DFT results

La2MgO4 (100) (No. 64) / DFT-r2SCAN (remark: may be polar) / γ_surf 2.37 J/m²
ZrTeSe (No. 11), temperature: 300 / r2SCAN+rVV10 / r2SCAN BTE 4ph share of heat-carrying phonon scattering at room temperature 6.0 % / cutoff MFP giving half of the total lattice thermal conductivity at room temperature by the BTE with the r2SCAN meta-GGA 44.7 nm
Sc3SiSe2 (C2/c) / DFT-r2SCAN / shear modulus of elasticity 57 GPa / E-modulus 140 GPa
Mg5In3 (111) (No. 69) / r2SCAN+rVV10 / work function φ 3.93 eV
alpha-BaZn2As2 / perturbation theory (r2SCAN) / ion-clamped dielectric constant passed to AMSET 12.5
Co5Ga6 (No. 71) / DFT-PBEsol / ρ_calc 8.83 g cm⁻³ / E_compound − E_competing phases 5 meV per atom / density of states at the Fermi level 0.49 per eV per atom
K4Bi2O5 (No. 2) / DFT-r2SCAN / magnetization M 0.00 μ_B/atom
Hg4BeS5 (No. 82) / DFT-r2SCAN / magnetization M 0.00 μ_B/atom
Bi2Fe4O9 (No. 55) / Boltzmann equation in r2SCAN / proportion of κL due to wave-like phonon tunnelling at room temperature (Boltzmann equation, r2SCAN) 13.15 % / r2SCAN BTE mode-averaged phonon linewidth normalized by frequency at room temperature 3.03 %
Y2IrO6 (P21/c), (011) surface / DFT-r2SCAN / γ_surf 0.82 J/m²
CuAl5S8 thiospinel / DFT-HSE06 / theoretical min. direct gap 2.50 eV
GaAs3O6 (No. 36) / r2SCANh / theoretical bandgap 4.34 eV